DFT results

H transfer from adsorbed CH3NH2 to the Ni/Si-terminated NiSi(010) surface (unit cell with b < a < c) to give CH3NH* and H* | harmonic transition-state theory on RPBE//rev-vdW-DF2 | log10(k1/s⁻¹), forward step, T = 200 °C: 6.2 | log10(k1/s⁻¹), forward step, T = 300 °C: 7.3 | log10(k1/s⁻¹), forward step, T = 400 °C: 8.1 | log10 kb (s⁻¹ per site, unit coverages) at 300 °C: 5.5 | log10 of the reaction probability per incident gas molecule at 300 °C: -3.7
OH-terminated amorphous SiO2 (4.1 OH nm⁻²), reaction O-H* + MoO2Cl2 → O-MoO2Cl* + HCl at a full inhibitor layer of acetylacetone (enol) (bound by Hacac → C5H7O2* + H*; 0.7 per nm²), 1.45 nm² cell, gas at 10 Pa | transition-state theory on ωB97M-V//r2SCAN+rVV10 (remark: not checked against measurements; one patch of a glass that a learned potential made; the slab has a lower form; with estimated vibrations) | log10 of the net rate per site in s⁻¹ at 250 °C, ignoring competing reactions: 0.9 | log10 of the net rate per site in s⁻¹ at 400 °C, ignoring competing reactions: 0.7 | log10 of the net rate per site in s⁻¹ at 550 °C, ignoring competing reactions: 0.5
a-InGaZnO4 obtained at a quenching rate of 270 K ps⁻¹, Ga atom (bonded to 5 O at 1.88 to 2.00 Å), defect-free, quenched sample 7 | HSE06 on r2SCAN geometries (remark: such values missed their lab check; a learned potential made the glass; the sign means little, as η is near 1) | NQCC C_Q for Ga-71: -17.6 MHz
the gas-phase reaction PbCl4 → PbCl3 + Cl | PBE0-D3(BJ) | BDE_298: 242.8 kJ mol⁻¹ | ΔrS(298 K, 1 bar): 150 J/(mol K)